A silicon–oxygen divacancy in zirconium silicate (space group I4_1/amd, #141) (charge -1, spin 1/2, about C1 symmetry, nucleus: Zr with 8 O at 1.92 to 2.38 Å, 4.51 Å from the atom with the most spin) was studied in r2SCAN on HSE06 geometries (remark: this charge is never the stable one; the isotropic part is numerically unsure by about 3 MHz; the isotropic part lacks core polarization; in a test radical the isotropic part was over 25% off the all-electron value), where its isotropic component of the ⁹¹Zr hyperfine tensor equals -5.78 MHz.
Within r2SCAN molecular dynamics, the recoil ejection of HfF from the surface of rearranged form of amorphous HfO2 with F (kick along the outward normal to the group HfF as a whole with ligands that it shared with its neighbours, which has 4 Hf-O, 2 Hf-F and 1 F-Hf bonds to the surface and whose Hf lies 3.49 Å below the highest atom, 1.19 nm² cell at 0 K, one trajectory after a recoil of 26.12 eV, the departing fragment being the kicked atoms with any ligands that hung on them, less any that have broken away) (remark: a learned potential made the glass) is found to have a vertical rise of the escaping fragment at 97.76 fs of 3.54 Å, a vertical rise of the escaping fragment at 117.91 fs of 4.04 Å, a vertical rise of the escaping fragment at 138.57 fs of 4.53 Å, a vertical rise of the escaping fragment at 159.58 fs of 5.03 Å, a vertical rise of the escaping fragment at 180.8 fs of 5.51 Å and a vertical rise of the escaping fragment at 204.5 fs of 6.00 Å.
A Ga atom (bonded to 4 O; 3.66 Å from the defect) at interstitial H (charge +1; as a hydroxyl; nearest metals Zn at 2.4 Å, Ga at 2.5 Å, Zn at 2.5 Å, In at 2.9 Å and In at 3.1 Å) in amorphous indium gallium zinc oxide with an atomic ratio of In:Ga:Zn = 3:2:1 was studied in LAK on r2SCAN geometries (remark: such values missed their lab check; a learned potential made the glass; the sign means little, as η is near 1), where its C_Q(⁷¹Ga) equals 10.4 MHz.
An In atom (bonded to 5 O; to 6 O without the defect; 2.69 Å from the defect) at an O vacancy (charge +2; the missing O was bonded to 1 In, 2 Ga and 1 Zn; nearest metals Ga at 2.1 Å, Ga at 2.3 Å, In at 2.7 Å, Ga at 3.0 Å and Zn at 3.0 Å) in amorphous indium gallium zinc oxide with an atomic ratio of In:Ga:Zn = 2:1:1 was studied in LAK on r2SCAN geometries (remark: such values missed their lab check, which had only other elements; a learned potential made the glass; includes a lasting rearrangement of the glass), where its ¹¹⁵In nuclear quadrupole coupling constant (C_Q) equals 262 MHz.
the reaction SiCl4* → SiCl3* + Cl* on Si-terminated CoSi2(111) precovered with 3.4 acac per nm² (1.49 nm² cell, acac: acetylacetonate) was studied in rev-vdW-DF2 (remark: this method missed its lab check on clean surfaces' barriers; the layer has a lower arrangement that the search missed; the barrier may be too high, as the path starts above the reactants' lowest state; the surface itself rearranges; counts from the reactant's rearranged layer; the top may be too high, as its layer is in a higher form than the reactant's; the barrier may be too low, as DFT didn't follow the whole path), where its apparent activation barrier, referenced to the gas-phase reactant equals 0.79 eV.
Within rev-vdW-DF2, CHOH(ad) on a Ru(0001) slab preloaded with 2.5 acac ligands per nm² (1.59 nm² cell, acac: acetylacetonate) is found to have a Bader net charge Q_ads of -0.44 e, a change in work function due to adsorption of -0.21 eV and a top harmonic vibrational frequency of the adsorbed species of 3098 cm-1.
A free-standing 0.56 nm thick (100) film of PdSi (space group Pnma) (8 atomic layers, both faces Si-terminated and cut 0.97 Å above the next Pd layer) was studied in PBEsol on rescaled r2SCAN geometries (remark: this method missed its lab check on elements' work functions), where its electron work function equals 5.01 eV.
A pair made of tantalum replacing molybdenum and nitrogen replacing sulfur in molybdenite (molybdenum disulfide) (space group P6_3/mmc, #194) (polytype 2H, measured unit-cell dimensions, charge q = 0) was studied in r²SCAN, where its Bader partial charge q on one sulfur atom lying 4.0 Å from the defect center equals -0.63 e, its Bader partial charge q on one sulfur atom lying 4.1 Å from the defect center equals -0.63 e and its Bader partial charge q on one molybdenum atom lying 4.1 Å from the defect center equals 1.26 e.
Within r2SCAN with a full core hole, an O atom (of a hydroxyl; neighbours In at 2.22 Å (which has 6 O), In at 2.25 Å (6 O), In at 2.37 Å (6 O); H at 0.983 Å; 0.98 Å from the defect) at interstitial H (charge +1; as a hydroxyl; nearest metals In at 2.7 Å, In at 2.8 Å, Zn at 2.8 Å, In at 2.9 Å and In at 3.1 Å) in amorphous indium zinc oxide with an atomic In:Zn ratio of 2:1 (1 eV line broadening, absolute energy scale set by the measured peak of ZnO) (remark: not checked against measurements; a learned potential made the glass) is found to have a X-ray absorption cross-section σ at O K-edge peak 1 of 2 of 1.06 Mb and an O K-edge XAS peak cross-section (peak 2 of 2) of 1.28 Mb.
Within r²SCAN, a pair made of a hydrogen interstitial and magnesium replacing hafnium in ordered Hf0.5Zr0.5O2 (space group Pc, #7) (spin-polarized, total moment 1 μB at charge state 0 and 0 μB at charge state -1, not the lowest-energy structure but a metastable one at charge state -1) (remark: one charge is never the lowest (negative U)) is found to have a configuration-coordinate difference ΔQ between the q = 0 and q = -1 equilibrium geometries of 2.34 amu^½ Å and a largest single-atom relaxation between charge states 0 and -1 of 0.15 Å.
a short-circuited MoSi2(110)/wurtzite Al0.86B0.14N(0001)/MoSi2(110) capacitor (8 cation planes thick, ordered alloy with zigzag chains of the rarer cation, tetragonal MoSi2 strained to fit the film, abrupt single-domain model) was studied in r2SCAN+rVV10 (remark: not checked against measurements), where its minimum principal strain of the electrode matched to the film (tensile positive) equals 2.3 % and its higher principal epitaxial strain of the electrode on the film (tensile positive) equals 2.9 %.
rutile GeO2 (P42/mnm) with Ce on 2.08% of the Ge sites (7.5×10²⁰ cm⁻³) (periodic array of neutral dopants, at the undoped r2SCAN lattice, site symmetry mmm, no spin-orbit coupling) was studied in r²SCAN (remark: not checked against measurements; another form is close in energy, and other methods may prefer it), where its calculated energy gap between the highest occupied and lowest unoccupied bands of the doped cell on the k-point mesh equals 2.552 eV.
Within PBE0-D3(BJ)/SMD//B3LYP-D4 with no outer waters, the aqueous conversion of [Mg(C4H5O6)(H2O)5]⁺ (octahedral, singlet, ligand bound by 1 carboxyl O, protonated at alcohol O ×2 and carboxyl O) to [Mg(C4H5O6)(H2O)3]⁺ (octahedral, singlet, ligand bound by 1 alcohol OH and 2 carboxyl O, protonated at alcohol O, carboxyl O and coordinated alcohol O) (balanced by liquid water; ligand, in any protonation state: L-tartrate) (remark: not checked against measurements) is found to have a standard Gibbs energy difference (products − reactants) at 25 °C of 1.2 kJ mol⁻¹.
The reaction O-H* + Mn(MeCp)(CO)3 → O-Mn(CO)3* + MeCpH (first ligand exchange) on hydroxylated α-cristobalite SiO2(101) with 4.9 single silanols per nm² (lateral cell area of 1.63 nm²) was studied in rev-vdW-DF2//r2SCAN+rVV10 (remark: not checked against measurements), where its pre-reaction adsorption energy, negative when bound equals -0.70 eV, its energy of reaction between isolated reactants and isolated products equals 1.78 eV, its reaction energy to the adsorbed product state, referenced to the separated reactants, before desorption equals 1.00 eV and its desorption energy E_des (gaseous product) equals 0.78 eV.
interstitial V in amorphous Ta2N (relaxed from the largest voids, site-averaged) was studied in PBEsol on r2SCAN geometries (remark: not checked against measurements; a learned potential made the glass; the glass settled further at some sites), where its E_sol (ref. bulk V) equals -0.55 eV.
amorphous InGaZnO4 with an O vacancy, quenched at a rate of 3 K/ps (model 1 (168 atoms/cell)) was studied in DD-PBE0 + transition-state theory with r2SCAN prefactors (remark: a learned potential made the glass; not checked against measurements), where its log10 D_eff [cm²/s] (T = 100 °C, EF = CBM, trapping at q = 0) equals -23.7.
Al on La's site next to N on O's site in hexagonal La2O3 (space group P-3m1) (charge -1, at a 4-fold site of O, C1 but nearly Cs symmetry) was studied in HSE06 at r2SCAN's lattice, where its bond length r(N–Al) in the defect centre equals 1.861 Å and its average Al–O bond length over 3 bonds to the defect Al equals 1.826 Å.
Within r²SCAN, diffusion of interstitial nickel in tantalum diboride (space group P6/mmm, #191) is found to have a magnetic moment of Ni in the lowest-energy state of 0 μB, a relaxation volume Ω_rel of the lowest-energy state of 17.3 Å3 and a shortest Ni-B distance in the lowest-energy state of 1.92 Å.
Within PBEsol + harmonic transition-state theory on rescaled r2SCAN geometries and vibrations, H migration by the interstitial mechanism in WSi2 (space group I4/mmm) (no tunneling, in the fastest direction, within the (001) plane, under 1 bar of H2, as if the solution stayed dilute and no compound formed) (remark: not checked against measurements) is found to have a base-10 logarithm of the permeability in atoms per meter per second at 100 °C of -2.9, a base-10 logarithm of the permeability in atoms per meter per second at 400 °C of 7.1 and a base-10 logarithm of the permeability in atoms per meter per second at 800 °C of 11.6.
the reaction ZrCpCl* → Zr(Cp)* + Cl* on Al-terminated D023-ZrAl3(110) was studied in optB88-vdW//rev-vdW-DF2 (remark: this method puts whole depositions too far uphill), where its ΔrE for separately adsorbed species equals -0.09 eV.
Within transition-state theory on r2SCAN+rVV10, a single Sn adatom at a triangular-microfacet step edge (B step) on the (111) face of Cu (remark: this method missed its lab check on barriers) is found to have a jump rate per path parallel to the step at its foot, 25 °C of 1.6e+07 s⁻¹, a jump rate per path parallel to the step at its foot, 100 °C of 1.6e+08 s⁻¹, a jump rate per path parallel to the step at its foot, 250 °C of 2.3e+09 s⁻¹ and a jump rate per path parallel to the step at its foot, 400 °C of 9.9e+09 s⁻¹.
Within ωB97M-V//ωB97X-D3(BJ), the bimolecular gas-phase exchange MoBr4 + SiH2I2 → MoBr3I + SiH2BrI is found to have an Eckart tunneling coefficient of the highest-lying transition state at 100 °C of 1, an Eckart tunneling coefficient of the highest-lying transition state at 200 °C of 1, an Eckart tunneling coefficient of the highest-lying transition state at 300 °C of 1 and an Eckart tunneling coefficient of the highest-lying transition state at 400 °C of 1.
Within r²SCAN, nitrogen replacing oxygen in θ-alumina (space group C2/m, #12) (3-coordinate O site, mean O–Al bond length 1.83 Å, spin-only moments 0 μB (charge +3) and 1 μB (charge +2)) (remark: it has rearranged away from the named sites; the same atoms are lower as another defect; one charge would lose its carrier to a band; this method missed its lab check) is found to have a charge-state transition level (3+/2+) referenced to the VBM of -0.61 eV and a charge-state transition level (3+/2+) under the CBM of 6.18 eV.
gaseous AlH2Et (name: ethyldihydridoaluminium) was studied in binary-encounter-Bethe (BEB) theory on G0W0 levels//ωB97X-D3(BJ) (remark: not checked against measurements), where its electron energy at the ionization cross section maximum equals 64 eV.